With r2SCAN meta-GGA, we obtain for a Ga atom (bonded to 4 O; 3.45 Å from the defect) at interstitial H (charge +1; as a hydroxyl; nearest metals Ga at 2.4 Å, Ga at 2.4 Å, Ga at 2.8 Å, Zn at 3.0 Å and Ga at 3.1 Å) in amorphous In-Ga-Zn-O (In:Ga:Zn = 1:4:1) (remark: such values missed their lab check; a learned potential made the glass) a C_Q(⁷¹Ga) of 18.6 MHz and an EFG tensor asymmetry of 0.64.
Calculations on a polar o-phase (Pca21) Hf₀.₅Zr₀.₅O₂ (001) film with 6 layers of metal ions and vacuum on both sides (polar axis c, Hf and Zr in alternate planes, 1×2 cell, with 2 × (OH⁻ added on the positive face and H⁺ added on the negative face), doped with 1 N for O and 1 F for O per 53 Å² cell, dopants in the outermost cation layer at the polarization's negative face) with r2SCAN+rVV10 (remark: not checked against measurements) yield a nitrogen dissolution energy (HF + NH₃ in, H₂O out) of 0.126 eV per N.
With DFT (PBEsol), we obtain for the band of the umbrella of CH3 bonded to Si (3 modes per cell) at the reacting site after the step Ge-H* + SiMe3(NMe2) → Ge-SiMe3* + HNMe2 on Ge(111) slab with a single H atom adsorbed on every top-layer atom (lateral cell size 1.2 nm²) (remark: the product may have lower forms) a harmonic freq. (intensity-weighted avg.) of 1209 cm⁻¹.
Calculations on a shorted capacitor of polar (Pca21) Hf0.5Zr0.5O2 (001) on Ti-ended TiN(111) and under RuAl(110) (8 cation planes thick, ordered alloy, rock-salt TiN and CsCl-type RuAl strained to fit the film, abrupt single-domain model, polarization counted from cubic fluorite, polarized toward the top interface) with LDA on r2SCAN+rVV10 geometries (remark: the same calculation in HSE06 missed its lab check) yield a φ_Bn at the interface where P points from the electrode into the film of 0.81 eV, an electron Schottky barrier height with polarization pointing toward the interface of 1.54 eV, a depth of the valence-band maximum below the electrode Fermi level (P away from the interface) of 3.21 eV and a hole Schottky barrier height with polarization pointing toward the interface of 2.48 eV.
With r2SCAN meta-GGA, we obtain for defect complex V_O + 2 H near the heterointerface of an amorphous HfO₂ film on amorphous SiO₂ (5.5 Å into the a-HfO₂ from interface 1) (remark: one site in one model; a lower structure may be missing; the passivant doesn't stay bonded at the defect; not checked against measurements) an E_B (bound if positive) relative to 2 separate interstitial H atoms at 3.8 Å in a-HfO₂, for E_F = E_VBM(a-HfO₂) of -0.17 eV.
Calculations on a ruthenium interstitial defect in 4H-silicon carbide (space group P6₃mc) (total spin moment of 0 μB in the +2 charge state and 1 μB in the +1 charge state) with HISS (remark: such values missed their lab check) yield an E_em^vert (e⁻ capture, initial q = +2) of 0.90 eV, an E_abs for electron photoemission to the conduction band from q = +1 (vertical) of 1.78 eV, a vertical luminescence energy for valence-band hole capture, initial defect charge +1 of 1.90 eV and an optical ionization energy (vertical) for hole detrapping from charge +2 of 2.78 eV.
With r2SCAN meta-GGA, we obtain for a Zn atom (bonded to 4 O; 3.33 Å from the defect) at an O vacancy holding one H (charge -1; as H on metal; the missing O was bonded to 4 In; nearest metals In at 2.1 Å, In at 2.1 Å, In at 2.5 Å, In at 2.6 Å and In at 2.8 Å) in amorphous In-Ga-Zn-O (In:Ga:Zn = 3:1:1) (remark: not checked against measurements; a learned potential made the glass; it may ionize in a larger cell; metals trap two of the electrons, and in HSE06 such forms are almost never as stable as charge +1; without the cell's charged background, about 0.2 eV higher per unit of positive charge; with the core hole its sign may differ) a Zn 1s binding energy shift in the initial-state approximation, relative to the Zn mean in the pristine film of -0.14 eV and an initial-state Zn 1s core-level binding energy shift relative to the same atom in the defect-free structure of -0.04 eV.
With DD-r2SCAN + one-dimensional multiphonon theory with HSE06 coupling, we obtain for an iron substitutional on yttrium in cubic yttrium oxide (space group Ia3̄) (Y site with 6 O ligands, mean bond length 2.28 Å, net spin moment 4 μB when the charge is +1 and 5 μB when it is 0) (remark: the host also self-traps holes; from an extrapolated curve; such values missed their lab check badly, and real capture can be far faster) a direct multiphonon hole capture cross-section at room temperature, charge state 0 of 8.7e-16 cm².
With TASK, we obtain for Si-site C complexed with F in the vicinity of the interface between SiO₂ and basal-plane 4H-SiC (distance from interface 1 5.8 Å, within 4H-SiC, (0001) Si-face in contact with SiO₂) (remark: one site in one model; a metastable level in HSE06; includes a wider rearrangement of the stack; the same calculation in HSE06 missed its lab check) a trap energy E_T − E_V for the +3/+2 transition, with E_V of 4H-SiC of 0.86 eV and a trap energy E_T − E_V for the +2/+1 transition, with E_V of 4H-SiC of 0.47 eV.
With DD-RSH-CAM, we obtain for an iridium substitutional on zinc in zinc oxide a photoluminescence linewidth at room temperature for recombination of a valence-band hole with the defect in charge state +1 of 0.69 eV.
Calculations on a self-supporting film (orientation (110), thickness 0.72 nm) of intermetallic ScAl (space group Pm3̄m) (number of atomic layers N = 3) with r2SCAN meta-GGA yield a relaxed interlayer distance between layers 1 and 2 from the top of 2.440 Å and a relaxed interlayer distance between layers 2 and 3 from the top of 2.440 Å.
Calculations on As on Mg's site in Mg3CdTe4 (space group P-43m) (an ordered alloy) with DD-RSH-CAM (remark: this charge state isn't settled) yield a shortest As–Te separation, defect charge +2 of 2.70 Å and an As dopant offset from the lattice site at q = +2 of 0.01 Å.
With DFT-LDA, we obtain for anatase TiO2 with 1 Be for Ti and 1 W for Ti in 16 formula units (lowest arrangement found, stress-free, space group P1, the ideal anatase cell's axes a ≤ b) (remark: not checked against measurements; includes local shifts around the defects) a polar displacement parallel to a averaged over titanium sites of 0.007 Å, a mean Ti polar displacement along the b axis of 0.013 Å and a mean polar off-centring of titanium along the c axis of 0.010 Å.
Calculations on interstitial O in amorphous In-Zn oxide (In:Zn = 5:1) with HSE06 (relaxed in HSE06) (remark: a learned potential made the glass; not checked against measurements, and a related check on crystals missed) yield a standard deviation of the effective electron-electron correlation energy U across sites of 0.46 eV.
With PBEsol on HSE06 geometries, we obtain for Al on Hf's site next to Si on Hf's site in HfO2 (space group Pca21) (charge 0, spin 1/2, about C1 symmetry, nucleus: Si with 4 O at 1.64 to 1.67 Å, part of the defect, 2.82 Å from the atom with the most spin) (remark: a lower, rearranged state exists; the electron may be partly the host's own; the isotropic part lacks core polarization) an isotropic hyperfine constant a(²⁹Si) of 3.96 MHz and a ²⁹Si anisotropic hyperfine parameter b (with A∥ = a + 2b) of -0.36 MHz.
Calculations on gaseous MoO(OH)Br3 with ωB97X-D3(BJ) yield a dipole moment μ of 2.07 D.
Calculations on the reaction Ni(CO)₃(NH₃)(g) + e⁻ → Ni(CO)₂(NH₃)⁺(g) + CO(g) + 2e⁻ with CCSD(T)//ωB97X-D3(BJ) (remark: not checked against measurements; some of this molecule's thresholds have a large triples correction) yield a thermodynamic threshold energy at 0 K of 8.18 eV.
With harmonic transition-state theory on rev-vdW-DF2, we obtain for the reaction Al(CH3CH(CH2)CH3)(CH3)* → Al(CH3CH(CH2)CH3)* + CH3* on Al-terminated D023-ZrAl3(110) (remark: this method missed its lab check on barriers; no saddle, as the path falls straight to the products) a log10 of the rate constant of the forward reaction in s⁻¹ at 200 °C of 12.6, a log10 of the rate constant of the forward reaction in s⁻¹ at 300 °C of 12.5, a log10 of the rate constant of the forward reaction in s⁻¹ at 400 °C of 12.5 and a common logarithm of the rate constant of the back reaction in s⁻¹ per site, at 300 °C and unit coverages of 11.1.
With RPBE, we obtain for barium fluoride (space group Fm3̄m) (fluorite lattice, pulled along [100], free to deform laterally and in shear) (remark: past the first instability in r2SCAN) a true stress at 47.5% tensile strain of 22.0 GPa, a true stress at 50% tensile strain of 21.9 GPa, a true stress at 52.5% tensile strain of 21.8 GPa, a true stress at 55% tensile strain of 21.6 GPa and a true stress at 57.5% tensile strain of 21.3 GPa.
With PBEsol on HSE06 geometries, we obtain for Sc on Al's site next to a vacancy of Al in wurtzite AlN (space group P63mc) (charge 0, spin 3/2, about Cs symmetry, nucleus: Al with 4 N at 1.86 to 1.89 Å, 3.8 Å from the atom with the most spin, mean of 2 alike) (remark: the isotropic part lacks core polarization) an a_iso(²⁷Al) of -6.70 MHz and a ²⁷Al dipolar hyperfine coupling b (A_∥ = a_iso + 2b) of 0.39 MHz.
With RPBE//rev-vdW-DF2, we obtain for the surface reaction CH₃CHOH_ads → CH₃CHO_ads + H_ads on single-crystal Ni(111) an E_a from the adsorbed reactant of 0.75 eV.
Calculations on the Ti(CH₃)Cl₃···SiH₃N(CH₃)₂ reactant complex on the gas-phase ligand-exchange pathway to Ti(N(CH₃)₂)Cl₃ + SiH₃CH₃ (in the singlet electronic state) with ωB97X-D3(BJ) yield a S − S(separated reactants) at 298 K and 1 bar of -194.9 J/(mol K) and a sum of Hirshfeld charges on the atoms of the first reactant of -0.19 e.
With r2SCAN meta-GGA, we obtain for a hafnium substitutional on aluminum in gallium aluminum phosphide Ga₃AlP₄ (space group P4̄3m) (ordered alloy) a Bader charge of the Hf atom in charge state +1 of 1.94 e, a Bader charge of the Hf atom in charge state 0 of 1.77 e and a Bader charge of the Hf atom in charge state -1 of 1.64 e.
With r2SCAN on r2SCAN+rVV10 geometries, we obtain for the reaction Si-F + H2S → Si-SH + HF of one molecule with one Si-F bond in fluorosilicate glass (SiOF) with 7% F (modelled as Si36F8O68) (at one 1.58 Å bond picked for a low transition state and for a low product, with the attacked Si bonded to 1 F and 3 O, and the leaving F to 1 Si) (remark: barely checked against measurements; the glass is a bond-switching model; probably about 0.2 eV too low, to judge by coupled cluster on molecules) a TS energy (relative to the isolated molecule and bare glass) of 1.75 eV and a ΔE‡ relative to the molecule's lowest minimum beside the bond of 1.90 eV.